Simulation summary

GeHf2S4Se2 [Cm], ε_[010] = -1%, uniaxial by r2SCAN+D3(BJ) → mean transverse strain ε_trans 0.224 %
As3B7P2Sb2 [R3m], +2.4% (11-20) biaxial strain by r²SCAN → average volume per atom 14.9 Å3/atom
Pt6CuSb [Fm-3m] by SG4 → bulk modulus B 246 GPa
CsKPt3Se4 [Fmm2] by HSE → heat of formation -0.87 eV/atom
Au2CaGaMg [I-4m2] by BEEF-vdW → average DOS within approximately ±0.2 eV of the Fermi level 0.495 states/eV per atom
Al5As3PSb [Imm2] by r²SCAN (remark: without LO-TO splitting) → ω_max(Γ) 423 1/cm
FI2La [P63/mmc] by CAM-B3LYP → calculated minimum direct band gap 6.666 eV
Al3AsNP [Imm2] by r²SCAN → conduction-band effective mass 0.22 m_0